DFT results

disordered RuO2 adlayer on Ru(0001) with surface OH coverage of 3.8 per nm² (model of native RuOx on Ru), reaction O-H* + Hf(NMe2)4 → O-Hf(NMe2)3* + HNMe2 (Hf(NMe2)4 = tetrakis(dimethylamido)hafnium) at a full inhibitor layer of 3-hexyne (bound by hexyne → C6H10*; 0.6 per nm²), 1.57 nm² cell
functional: r2SCAN+rVV10
remark: an unconfirmed saddle; one patch of a glass that a learned potential made
reacting H–N bond distance at the saddle point: 1.56 angstrom
reacting Hf–O bond distance at the saddle point: 2.68 angstrom
reacting O–H bond distance at the saddle point: 1.07 angstrom
reacting Hf–N bond distance at the saddle point: 2.15 angstrom

amorphous Si3N4 with 4.3 NH2 and 4.3 NH per nm², reaction N-H* + Hf(NMe2)4 → N-Hf(NMe2)3* + HNMe2 (Hf(NMe2)4 = tetrakis(dimethylamido)hafnium) at a full inhibitor layer of (3-aminopropyl)triethoxysilane (bound by APTES → SiC9H22NO3* + H*; 1.7 per nm²), less one molecule per cell,, 1.16 nm² cell
functional: r2SCAN+rVV10
remark: one patch of a glass that a learned potential made; the slab has a lower form
shortest of the 4 reacting H–N distances at the transition state: 1.02 angstrom
d(H–N)_TS, longest of 4 reacting pairs: 3.85 angstrom
shorter reacting Hf–N bond distance at the saddle point: 2.36 angstrom
longer forming-or-breaking Hf-N distance at the TS: 2.52 angstrom

clean NiSi(010) facet (space group No. 62 in the Pnma setting, shortest lattice vector b), reaction [C6H5N]H* + Hf(NMe2)4 → [C6H5N]Hf(NMe2)3* + HNMe2 (Hf(NMe2)4 = tetrakis(dimethylamido)hafnium) at a full inhibitor layer of aniline (bound by aniline → C6H6N* + H*; 2.7 per nm²), less one molecule per cell,, 1.13 nm² cell
functional: r2SCAN+rVV10
remark: the slab has a lower form
shorter reacting H–N bond distance at the saddle point: 1.28 angstrom
longer forming-or-breaking H-N distance at the TS: 1.36 angstrom
shorter reacting Hf–N bond distance at the saddle point: 2.20 angstrom
longer forming-or-breaking Hf-N distance at the TS: 3.88 angstrom

OH-terminated amorphous HfO2 (6.7 OH nm⁻²), reaction O-H* + Hf(NMe2)4 → O-Hf(NMe2)3* + HNMe2 (Hf(NMe2)4 = tetrakis(dimethylamido)hafnium) at a full inhibitor layer of HCOOH (bound by HCOOH + OH* → CHO2* + H2O; 6.7 per nm²), less one molecule per cell,, 1.19 nm² cell
functional: r2SCAN+rVV10
remark: an unconfirmed saddle; one patch of a glass that a learned potential made; other bonds change too; the inhibitors move aside, over an unknown barrier
reacting H–N bond distance at the saddle point: 1.47 angstrom
reacting Hf–O bond distance at the saddle point: 3.48 angstrom
reacting O–H bond distance at the saddle point: 1.13 angstrom
reacting Hf–N bond distance at the saddle point: 2.12 angstrom

(0001) surface of wurtzite CoO bearing 5.7 bridging OH groups per square nanometre, representing cobalt native oxide, reaction O-H* + Hf(NMe2)4 → O-Hf(NMe2)3* + HNMe2 (Hf(NMe2)4 = tetrakis(dimethylamido)hafnium) at a full inhibitor layer of butylphosphonic acid (bound by BuPO3H2 → PC4H10O3* + H*; 2.8 per nm²), 1.40 nm² cell
functional: r2SCAN+rVV10
remark: a surface atom is drawn up, over an unknown barrier; an unconfirmed saddle; other bonds change too
reacting H–N bond distance at the saddle point: 1.41 angstrom
reacting Hf–O bond distance at the saddle point: 2.21 angstrom
reacting O–H bond distance at the saddle point: 1.13 angstrom
reacting Hf–N bond distance at the saddle point: 2.24 angstrom

bare Co(0001) slab, reaction [C4H9O3P]H* + Hf(NMe2)4 → [C4H9O3P]Hf(NMe2)3* + HNMe2 (Hf(NMe2)4 = tetrakis(dimethylamido)hafnium) at a full inhibitor layer of butylphosphonic acid (bound by BuPO3H2 → PC4H10O3* + ½ H2; 5.4 per nm²), less one molecule per cell,, 1.47 nm² cell
functional: r2SCAN+rVV10
remark: an unconfirmed saddle
reacting H–N bond distance at the saddle point: 1.33 angstrom
reacting Hf–O bond distance at the saddle point: 3.43 angstrom
reacting O–H bond distance at the saddle point: 1.17 angstrom
reacting Hf–N bond distance at the saddle point: 2.17 angstrom

bare Mo(110) slab, reaction [C6H5N]H* + Ta(NtBu)(NMe2)3 → [C6H5N]Ta(NtBu)(NMe2)2* + HNMe2 (Ta(NtBu)(NMe2)3 = (tert-butylimido)tris(dimethylamido)tantalum) at a full inhibitor layer of aniline (bound by aniline → C6H6N* + ½ H2; 2.6 per nm²), 1.54 nm² cell
functional: r2SCAN+rVV10
shorter reacting H–N bond distance at the saddle point: 1.31 angstrom
longer forming-or-breaking H-N distance at the TS: 1.34 angstrom
shorter reacting Ta–N bond distance at the saddle point: 2.28 angstrom
longer forming-or-breaking Ta-N distance at the TS: 2.43 angstrom

methylated amorphous SiO2 (a model of SiOCH), with 2.8 Si-CH3 and 1.4 OH per nm², reaction O-H* + SiH(NMe2)3 → O-SiH(NMe2)2* + HNMe2 (SiH(NMe2)3 = tris(dimethylamino)silane) at a full inhibitor layer of (dimethylamino)trimethylsilane (bound by SiMe3(NMe2) + H* → SiC3H9* + C2H7N; 0.7 per nm²), 1.45 nm² cell
functional: r2SCAN+rVV10
remark: one patch of a glass that a learned potential made; the slab may have a lower form
reacting H–N bond distance at the saddle point: 1.02 angstrom
reacting Si–O bond distance at the saddle point: 2.26 angstrom
reacting O–H bond distance at the saddle point: 1.94 angstrom
reacting Si–N bond distance at the saddle point: 1.92 angstrom